First-principles data

In the lab, unstrained ZnS (sphalerite, F-43m) shows a band gap of 3.6 eV. r2SCAN gives zinc blende ZnS in F-43m, cubic (+3.6% shear strain between [001] and [110]) a calculated smallest direct gap of 2.586 eV.